First-principles data

At the r2SCAN meta-GGA level, Pt2Ge on BeTe(001) shows an interface energy of 0.623 J/m².